Simulation summary

Calculations on vacancy-assisted Ru migration in Al [Fm-3m, #225] (substitutional on the Al site, paired with V_Al) with r²SCAN yield a transition-state ruthenium magnetic moment of 0 μ_B, a V$_{rel}$ (saddle point) of -6.3 Å3 and a shortest Ru-Al interatomic distance at the saddle point of 2.44 Å.